First-principles data

crystal & system & method & remark & quadrupole coupling C_Q of ¹¹⁵In [MHz] \\
\hline
amorphous In-Zn mixed oxide with a molar In-to-Zn ratio of 5:1 & In atom (bonded to 5 O at 2.09 to 2.39 Å), melt-quench model no. 3, without defects & r2SCAN with semicore states & such values missed their lab check, which had only other elements; a learned potential made the glass & -105 \\
amorphous In-Zn mixed oxide with a molar In-to-Zn ratio of 2:1 & In atom (bonded to 6 O at 2.10 to 2.23 Å), melt-quench model no. 3, without defects & r2SCAN with semicore states & such values missed their lab check, which had only other elements; a learned potential made the glass & 191 \\